Calculated properties

crystal & symmetry & method & calculated band gap [eV] \\
\hline
orthorhombic V$_2$Ti$_2$ZrN$_5$ & Immm, no. 71 & DFT (PBE) & 0.00 \\